- HfNb5C3N3 [P3m1]: r2SCAN-L volume 11.2 Å³ per atom
- Y2InSn [Amm2]: PET-OMAD-S (machine-learned potential) (remark: without LO-TO splitting) highest-frequency Γ mode without LO–TO splitting 170 1/cm
- LaYPdZn [Amm2]: hybrid DFT (HSE06) heat of formation -0.63 eV/atom
- Au3TaS4 [P-43m]: DFT (LDA) volume 24.6 Å³ per atom
- HfSnSe2Te2 [C2/m], under biaxial strain of -1% in the (100) plane: HSE12+SOC density of states within about 0.2 eV of the Fermi energy 0.337 states/eV per atom
- MgLaNi2Ga2 [P-3m1]: DFT (PBEsol) ρλ figure of merit for basal-plane transport 12.04 10⁻¹⁶ Ω m², ρλ along the c-axis 22.70 10⁻¹⁶ Ω m², Poisson's ratio (Voigt–Reuss–Hill average) 0.310, polycrystalline longitudinal sound velocity 4.674 km/s, aggregate shear-wave velocity VS 2.452 km/s, elastic Debye temperature θD 314.0 K
- zinc-blende GaSb [F-43m], at 4 GPa: PET-OMAD-S (machine-learned potential) volume 26.6 Å³ per atom
- Pd2CdZn6 [P-62m]: MACE-MPA-0 (machine-learned potential) (remark: without LO-TO splitting) highest-frequency Γ mode without LO–TO splitting 186 1/cm